DFT results

| formula | case | theory | remark | result |
|---|---|---|---|---|
| amorphous InZnO_x (In/Zn = 1/1) | Zn atom (bonded to 4 O; 3.52 Å from the defect) at an O vacancy with one H 4.6 Å away (charge -1; as H on metal; the missing O was bonded to 3 In and 1 Zn; the metals nearest to the vacant site are In at 1.7 Å, In at 2.3 Å, In at 2.5 Å, In at 2.5 Å and Zn at 3.5 Å) | r²SCAN | not checked against measurements; a learned potential made the glass; it may ionize in a larger cell; metals trap two of the electrons, and in HSE06 such forms are almost never as stable as charge +1; without the cell's charged background, about 0.2 eV higher per unit of positive charge; with the core hole its sign may differ | initial-state Zn 1s core-level binding energy shift relative to the Zn average in the defect-free film 0.05 eV; Zn 1s BE shift (initial state only, same atom, defective minus pristine) 0.08 eV |
| a-InGaZnO (In:Ga:Zn = 3:2:1) | Ga atom (neighbours O at 1.85, 1.85, 1.86 and 1.89 Å; nearest metal Ga at 3.21 Å; 2.63 Å from the defect) at interstitial H (charge +1; as a hydroxyl; nearest metals Zn at 2.4 Å, In at 2.5 Å, Zn at 2.5 Å, Ga at 2.6 Å and Zn at 2.7 Å) | r²SCAN | such values missed their lab check; a learned potential made the glass | ⁷¹Ga quadrupole coupling constant (C_Q) 12.3 MHz; electric field gradient asymmetry parameter 0.28 |